First-principles data

Compound	Case	Functional	Remark	Result
NiSi on Si(111), with segregated Ge	-	r²SCAN with HSE06 band edges	this method failed its lab check	Schottky barrier to the conduction band 0.60 eV; Schottky barrier to the valence band 0.52 eV
Fdd2 TiP2S6(110) covered by Fm-3m TiN(100)	-	r²SCAN+rVV10 with HSE06 band edges	this method failed a lab check: a barrier's change between two metals on one substrate	Schottky barrier to the conduction band 0.35 eV; Schottky barrier to the valence band 1.97 eV
W(110) on LaScO3(001) (orthorhombic perovskite structure)	-	r²SCAN+rVV10 with HSE06 band edges	-	Schottky barrier to the conduction band 1.77 eV
film of Au(001) on diamond-structured C(001)	-	r²SCAN+rVV10 with HSE06 band edges	-	Schottky barrier to the conduction band 4.24 eV
P6422 TaSi2(10-11) on P2/c InNbO4(010)	-	r²SCAN+rVV10 with HSE06 band edges	this method failed a lab check: a barrier's change between two metals on one substrate	Schottky barrier to the conduction band 0.78 eV; Schottky barrier to the valence band 4.09 eV
RhSi contact to Si(110), with segregated Cl	-	r²SCAN with HSE06 band edges	this method failed its lab check	Schottky barrier to the conduction band 0.48 eV; Schottky barrier to the valence band 0.64 eV
F-43m CdS(111)A covered by R-3m Bi3Se4(0001)	-	r²SCAN+rVV10 with HSE06 band edges	this method failed a lab check: a barrier's change between two metals on one substrate	Schottky barrier to the conduction band 0.02 eV; Schottky barrier to the valence band 2.09 eV
4H-SiC covered by a-Sr0.6La0.4O1.2	-	r²SCAN with hybrid band edges	a learned potential made the glass; this method failed a lab check: barrier for electrons	electron tunneling barrier -0.53 eV
ZrZn contact to CdSe(000-1)	-	r²SCAN with HSE06 band edges	this method failed its lab check	Schottky barrier to the conduction band 0.28 eV; Schottky barrier to the valence band 1.14 eV
film of RuAl(110) on LiYF4(101)	-	r²SCAN+rVV10 with HSE06 band edges	-	Schottky barrier to the conduction band 4.02 eV
Ca5Si3 contact to Si(111), with segregated Zn	-	r²SCAN with HSE06 band edges	this method failed its lab check	Schottky barrier to the conduction band 0.59 eV; Schottky barrier to the valence band 0.53 eV
Ir(110)/1L-WSe2	-	r²SCAN+rVV10 with HSE06 band edges	this method failed a lab check: a barrier's change between two contacts, against spectra	Schottky barrier to the conduction band 0.947 eV; Schottky barrier to the valence band 0.802 eV
Zn in place of Ga at the interface of Ag(110) on GaAs(110)	2.2×10¹⁴ per cm²	r²SCAN	an idealized interface; this method failed its lab check on Si and Ge	barrier height for electrons (Φ_B,n) 0.61 eV; hole barrier height 0.35 eV
HfGa3 contact to Ge(110)	-	r²SCAN with HSE06 band edges	this method failed its lab check	Schottky barrier to the conduction band 0.51 eV; Schottky barrier to the valence band 0.14 eV
Y5Sn3 contact to diamond(110)	-	r²SCAN with HSE06 band edges	this method failed its lab check	Schottky barrier to the conduction band 3.98 eV; Schottky barrier to the valence band 1.32 eV
CoSi2 contact to GaP(001)	-	r²SCAN with HSE06 band edges	this method failed a lab check: a barrier's change between two contacts on one III–V crystal; this method failed a lab check: a barrier's change between two nitrides or other such compounds on Si or Ge	Schottky barrier to the conduction band 1.32 eV; Schottky barrier to the valence band 0.92 eV